formula  symmetry  method  magnetic moment [μB/atom]
Ga3Pd2Y  P6/mmm  DFT-r2SCAN  0.00